Simulation summary

According to r²SCAN, substitutional Ti at the Si site near the interface between SiO<sub>2</sub> and the polar faces of 4H-SiC (1.3 Å into the 4H-SiC from interface 2, the C face, (000-1), of 4H-SiC against SiO2, at a site bonded to 4 C) (remark: one site in one model; shallow levels aren't counted; includes a wider rearrangement of the stack; its depth differs with its charge) has a stable charge with the Fermi level at the VBM of 4H-SiC of 0.00 e and a stable charge with the Fermi level at the CBM of 4H-SiC of -2 e.